First-principles data

wurtzite gallium(III) nitride by r2SCAN meta-GGA => band gap's slope at 300 K (by thermal expansion) -0.10 meV/K, band gap's zero point shift (by thermal expansion) -55 meV, band gap's shift at 300 K (by thermal expansion) -68 meV
GeNa2Zn (Cmcm), n-type carriers by HSE06 + spin-orbit coupling => highest power factor over relaxation time (300 K) 8.1 ×10¹⁰ W/(m K² s), highest power factor over relaxation time (600 K) 27 ×10¹⁰ W/(m K² s), highest power factor over relaxation time (900 K) 46 ×10¹⁰ W/(m K² s)
Cd2OS (Cmc21) by HSE06 + spin-orbit coupling => undoped Seebeck coefficient with scattering by density of states (600 K) -857 μV/K, undoped Seebeck coefficient with scattering by density of states (900 K) -561 μV/K
Fe2OS2Sr (Pmmn), temp. 300 K by r2SCAN meta-GGA => median free path (heat carriers) 34 nm, median speed (heat carriers) 2.5 km/s, median lifetime (heat carriers) 11 ps
alpha-zirconium sulphate by r2SCAN meta-GGA => electronic permittivity 3.28, ionic permittivity 7.86, refractive index 1.81, birefringence 0.055, reflectance below the gap 0.083, electronic polarisability 13.4 Å³ per formula unit
Ge7Ir3 (Im-3m) by r2SCAN meta-GGA => mean phonon frequency (Ir) 143 cm-1, mean phonon frequency (Ge) 180 cm-1
AsCdPSn (I212121) by r2SCAN + spin-orbit coupling (remark: The undoped crystal's own electrons and holes change the coefficient by 10 μV/K or more up to 10¹⁸ per cm³ at 600 K and up to 10¹⁹ at 900 K, and the second set's often at heavier doping and lower temperature too. Those values, of which some even have their sign reversed, hang on the gap, and on giving electrons and holes the same relaxation time. r2SCAN usually makes a gap too narrow. HSE06 gives these bands a gap of 0.75 eV) => undoped carriers of each sign (300 K) 7.9e+14 per cm³, undoped carriers of each sign (600 K) 1.3e+17 per cm³, undoped carriers of each sign (900 K) 1e+18 per cm³
SiTeS (P21/c), at 300 K by r2SCAN+rVV10 => lattice thermal conductivity within one 100 nm grain (a) 0.76 W/(m K), lattice thermal conductivity within one 100 nm grain (b) 1.3 W/(m K), lattice thermal conductivity within one 100 nm grain (c) 2.4 W/(m K)